Computed values

Calculations on Sn2Ge5C (space group Cmm2) ((100) in-plane biaxial strain of +1.6%, no out-of-plane cell relaxation) with r²SCAN yield a frequency of the lowest Γ-point optical mode (negative values denote imaginary frequencies) of 70.07 cm-1.
Calculations on Eu2Cu2SiGe (space group P-6m2) (on the lattice of Ca2Cu2SiGe) with HISS (remark: doubtful: it relaxed to a cell whose proportions differ from the given one's by over 8%) yield a frequency of the lowest Γ-point optical mode (negative values denote imaginary frequencies) of 78.14 cm-1.